DFT results

| crystal | system | method | remark | ⁷¹Ga QCC (C_Q) [MHz] | η (EFG) |
|---|---|---|---|---|---|
| amorphous Ga2O3 | Ga atom (bonded to 4 O; 2.35 Å from the defect) at interstitial H (charge +1; as a hydroxyl; nearest metals Ga at 2.3 Å, Ga at 2.3 Å, Ga at 2.5 Å, Ga at 2.5 Å and Ga at 3.1 Å) | r²SCAN | such values missed their lab check; a learned potential made the glass | 19.8 | 0.59 |